Calculated properties

[Boltzmann equation in the hybrid HSE06] CrF₂ (space group P2₁/c, No. 14) (remark: without scattering by spins): ratio of the largest to the smallest principal lattice thermal conductivity at 300 K calculated with the HSE06 hybrid functional = 5, κL along the lowest-κL direction (HSE06, 300 K) = 2.04 W/(m·K), mean phonon thermal conductivity at 300 K from Boltzmann transport with the HSE06 hybrid functional = 5.82 W/(m·K)
[Boltzmann equation in the hybrid HSE06] NaTa₃Ir₃CuSnGeSb₂ (space group R3m, No. 160) (remark: without scattering by electrons): ratio of the largest to the smallest principal lattice thermal conductivity at 300 K calculated with the HSE06 hybrid functional = 10.3, κL along the lowest-κL direction (HSE06, 300 K) = 0.21 W/(m·K), mean phonon thermal conductivity at 300 K from Boltzmann transport with the HSE06 hybrid functional = 1.48 W/(m·K)
[Boltzmann equation in the hybrid HSE06] SrCrF4 (space group I4/mcm) (remark: without scattering by spins): ratio of the largest to the smallest principal lattice thermal conductivity at 300 K calculated with the HSE06 hybrid functional = 1.1, κL along the lowest-κL direction (HSE06, 300 K) = 3.55 W/(m·K), mean phonon thermal conductivity at 300 K from Boltzmann transport with the HSE06 hybrid functional = 3.66 W/(m·K)
[Boltzmann equation in the hybrid HSE06] MoO(SO₄) (space group P1̄, No. 2) (remark: without scattering by spins): ratio of the largest to the smallest principal lattice thermal conductivity at 300 K calculated with the HSE06 hybrid functional = 3.2, κL along the lowest-κL direction (HSE06, 300 K) = 1.77 W/(m·K), mean phonon thermal conductivity at 300 K from Boltzmann transport with the HSE06 hybrid functional = 3.86 W/(m·K)
[Boltzmann equation in the hybrid HSE06] AgNiCoO₄ (space group Pnma, No. 62) (remark: without scattering by spins): ratio of the largest to the smallest principal lattice thermal conductivity at 300 K calculated with the HSE06 hybrid functional = 38.6, κL along the lowest-κL direction (HSE06, 300 K) = 0.65 W/(m·K), mean phonon thermal conductivity at 300 K from Boltzmann transport with the HSE06 hybrid functional = 9.31 W/(m·K)
[Boltzmann equation in the hybrid HSE06] CaRuO4 (space group Pbcn) (remark: without scattering by spins): ratio of the largest to the smallest principal lattice thermal conductivity at 300 K calculated with the HSE06 hybrid functional = 1.9, κL along the lowest-κL direction (HSE06, 300 K) = 1.92 W/(m·K), mean phonon thermal conductivity at 300 K from Boltzmann transport with the HSE06 hybrid functional = 2.71 W/(m·K)
[Boltzmann equation in the hybrid HSE06] Sr3IrO6 (space group P21/c) (remark: without scattering by spins): ratio of the largest to the smallest principal lattice thermal conductivity at 300 K calculated with the HSE06 hybrid functional = 1.2, κL along the lowest-κL direction (HSE06, 300 K) = 1.79 W/(m·K), mean phonon thermal conductivity at 300 K from Boltzmann transport with the HSE06 hybrid functional = 1.95 W/(m·K)